formula & symmetry & case & functional & result \\
\hline
tetragonal In$_5$Rh$_4$Ir & P4/mmm & - & MACE-MPA-0 (machine-learned potential) & B$_0$ 149 GPa \\
AgCdInSe3 & Cm & (010) surface, 10.7 Å film & vdW-DF3-opt2 & ionization energy 5.7 eV \\